| formula | space group | case | functional | remark | result |
|---|---|---|---|---|---|
| InSc (110) | P4/mmm | - | r²SCAN+rVV10 | - | surface energy σ 1.26 J/m2 |
| RuTe2Th3 (10-1) | C2/m | - | DFT-r2SCAN | - | WF 3.31 eV |
| O6SiSrTe | P312 | - | DFT-HSE06 | - | theoretical energy band gap 5.57 eV |
| N4TaY3 | Cmmm | - | DFT-r2SCAN | - | magnetic moment 0.00 μB per atom |
| InMo3S3 | P6_3/m | - | r²SCAN+rVV10 | - | elongation ratio of the Wulff shape 4.59; flatness of the equilibrium crystal habit 1; Wulff-shape surface energy Σγ_hkl A_hkl/ΣA_hkl 0.40 J/m2; formation energy ΔEf for a 5 nm crystallite -0.526 eV per atom; degree of sphericity of the equilibrium crystal habit 0.73 |
| Ta6Cr3Co3C2 | Imm2 | (101) surface | RPBE | - | N adsorption energy (RPBE) -1.94 eV |
| Zr2CTe | P63/mmc | - | r²SCAN+rVV10 | - | V/N 18.1 Å^3/atom |
| Ge4Y3 (010) | Cmcm | - | DFT-r2SCAN | on (010), next to Ge and Y | energy barrier for H2 dissociation from the molecularly adsorbed state (r²SCAN) 0.54 eV; kinetic barrier to dissociative adsorption of H2 gas with the r2SCAN meta-GGA 0.323 eV; EFS(H2 dissociation, adjacent fragments, r²SCAN) 0.28 eV; r2SCAN TS energy for H2 dissociation relative to the gas-phase molecule and clean surface 0.32 eV |
| IrSiY (201) | Pnma | - | r²SCAN+rVV10 | - | WF 3.65 eV |
| Ag2AsCuSe4 | I-4 | - | DFT-r2SCAN | - | ΔEf -0.14 eV per atom |
| Ca8Mn15NaSb16 | Cm | - | r²SCAN+rVV10 | - | magnetic moment 0.12 μB per atom |
| SrNb2O4 | Pbcm | - | r²SCAN+rVV10 | - | ΔEf -2.94 eV per atom |
| AgGa2LiTe4 (110) | I-4 | - | r²SCAN+rVV10 | - | surface energy σ 0.42 J/m2 |
| Ag3SiTe4 (101) | I-42m | - | DFT-r2SCAN | - | surface energy σ 0.27 J/m2 |
| Ag24NiP23S24 | Cm | - | DFT-r2SCAN | - | ρ 4.60 g/cm3; energy relative to the most stable decomposition products 61 meV atom⁻¹; cohesive energy (E_coh) 3.24 eV per atom; density of states at the Fermi level 0.00 per eV per atom |
| Pt2In2O7 | Fd-3m | - | DFT-HSE06 | - | theoretical Eg (direct) 3.82 eV |